Calculated properties

Formula	Symmetry	Theory	Remark	Result
amorphous SiO2/HfO2 with a mixed-oxide dipole layer (75% Tb, 25% Sr)	-	DFT (r2SCAN)	a learned potential made the glass	threshold shift -0.628 V; added thickness 2.59 Å; energy per cation from its crystalline oxide -0.351 eV
PtAs2(100) (Pa-3) grown on CaSe(100) (Fm-3m)	-	r2SCAN+rVV10	-	work of separation 0.671 J/m²; shortest distance across 2.94 Å; interface dipole 0.939 eV
NaF(100) (Fm-3m) covered by TiS3(10-1) (P2_1/m)	-	r2SCAN+rVV10 with HSE06 band edges	-	valence offset (film less substrate) 3.13 eV; conduction offset (film less substrate) -4.62 eV
Fd-3m MgAl2O4(110) on Imma NiFe2O4(010) [spinel (110)], fit 2	-	r2SCAN+rVV10 with HSE06 band edges	-	valence offset (film less substrate) -1.50 eV; conduction offset (film less substrate) 3.26 eV
CuInS2(110) (I-42d) covered by GaP(110) (F-43m)	-	r2SCAN+rVV10 with HSE06 band edges	-	valence offset (film less substrate) 0.0502 eV; conduction offset (film less substrate) 1.07 eV
amorphous BaZrO3 on a 4H-SiC substrate	-	r2SCAN with hybrid band edges	a learned potential made the glass; this method failed a lab check: barrier for electrons	electron barrier 0.273 eV
Ag(111) on PbWO4(001) (scheelite structure)	-	r2SCAN+rVV10 with HSE06 band edges	-	electron barrier 1.13 eV
AlxGa1−xN (x = 0.1875)/AlxGa1−xN (x = 0.75) interface, coherently strained to (10−10)-oriented Al0.1875Ga0.8125N	-	HSE06 with spin–orbit coupling	-	electron barrier from the first layer into the second 0.601 eV; calculated first layer's gap 3.62 eV; calculated second layer's gap 4.65 eV
TiS2(0001) (P-3m1) grown on MoTe2(0001) (P6_3/mmc)	-	r2SCAN+rVV10	-	work of separation 0.384 J/m²; shortest distance across 3.67 Å; interface dipole 1.03 eV
CaH2(100) (Pnma) covered by Na2Se(110) (Fm-3m)	-	r2SCAN+rVV10 with HSE06 band edges	-	valence offset (film less substrate) -0.281 eV; conduction offset (film less substrate) -1.46 eV
Ag5SbS4(010) (Cmc2_1) grown on Sb2Te3(0001) (R-3m), fit 2	-	r2SCAN+rVV10	-	work of separation 0.254 J/m²; shortest distance across 3.32 Å; interface dipole 0.244 eV
TiCoSb(110) (F-43m) grown on GaAs(110) (F-43m)	-	r2SCAN+rVV10	-	work of separation 2.44 J/m²; shortest distance across 2.32 Å; interface dipole -0.0203 eV
Ni3Si(110) (Pm-3m) grown on Mg2GeO4(110) (Fd-3m)	-	r2SCAN+rVV10	this method failed a lab check: work of separation	work of separation 2.56 J/m²
NiAl(111) (Pm-3m) grown on Ge(111) (Fd-3m), fit 2	-	r2SCAN+rVV10	this method failed a lab check: work of separation	work of separation 2.93 J/m²
Rh(100) (Fm-3m) grown on MgRh2O4(100) (Fd-3m)	-	r2SCAN+rVV10	-	shortest distance across 1.93 Å; interface dipole -0.361 eV
TaN(10-11) (P-62m) deposited on Na2PtO2(011) (Immm)	-	r2SCAN+rVV10 with HSE06 band edges	this method failed a lab check: a barrier's change between two metals on one substrate	electron barrier 0.926 eV; hole barrier 2.26 eV
CaO2	I4/mmm	DFT (r2SCAN)	-	calculated least direct gap 3.70 eV
ZnxCd1−xSe (x = 0.6875)/Zn0.5625Cd0.4375Se0.75Te0.25 interface, coherently strained to (001)-oriented Zn0.5625Cd0.4375Se0.75Te0.25	-	HSE06 with spin–orbit coupling	-	electron barrier from the first layer into the second 0.0157 eV; hole barrier from the first layer into the second -0.230 eV; calculated first layer's gap 1.74 eV; calculated second layer's gap 1.53 eV
Tl(0001)–YAlO3(001) interface	-	r2SCAN+rVV10	-	spacing 2.46 Å
Cr/BP(001)	-	r2SCAN with HSE06 band edges	this method failed a lab check: a barrier's change between two contacts on one III–V crystal; this method failed a lab check: a barrier's change between two nitrides or other such compounds on Si or Ge	electron barrier 0.948 eV; hole barrier 0.999 eV
I4/mmm HfH2(101) on P63mc AlN(11-20)	-	r2SCAN+rVV10 with HSE06 band edges	this method failed a lab check: a barrier's change between two metals on one substrate	electron barrier 2.55 eV; hole barrier 3.09 eV
Ti2C(110) (Fd-3m) grown on K3AuO(110) (Pm-3m)	-	r2SCAN+rVV10	this method failed a lab check: work of separation	work of separation 2.08 J/m²
Be(0001) (P6_3/mmc) grown on HfB2(0001) (P6/mmm), fit 2	-	r2SCAN+rVV10	-	work of separation 4.26 J/m²; shortest distance across 2.51 Å; contact potential 0.583 eV
YCu5(0001) (P6/mmm) grown on Pd(111) (Fm-3m), fit 2	-	r2SCAN+rVV10	-	work of separation 4.63 J/m²; shortest distance across 2.58 Å; contact potential -1.20 eV